Simulation summary

MACE-MPA-0 (machine-learned potential) predicts that BaCu2O4Sr (space group Amm2) (+1.6% strain applied along the [100] axis) has an average volume per atom of 16.1 Å3/atom.

PBE predicts that Au5Ni3 (space group P4mm) has a length of lattice vector a of 2.915 Å, a c-axis length of 14.39 Å, a calculated density of 15.76 g/cm^3 and a mean NN distance of 2.636 Å.